DFT results

GaAs (gallium arsenide), tellurium-oxygen pair (TeAs–OAs), +1 charge state, S = 1/2, symmetry close to C1 by HSE06 (remark: this charge is never the stable one) -> sum of As atomic spin populations 0.30 electrons, sum of Ga atomic spin populations 0.60 electrons, sum of O atomic spin populations 0.09 electrons, sum of Te atomic spin populations 0.01 electrons
wurtzite GaN [P63mc], As on N's site next to Fe on Ga's site, charge +1, spin 2, about C3v symmetry by DD-PBE0 on HSE06 geometries (remark: may be spin-contaminated) -> sum of As atomic spin populations -0.18 electrons, sum of Fe atomic spin populations 3.56 electrons, sum of Ga atomic spin populations 0.10 electrons, sum of N atomic spin populations 0.51 electrons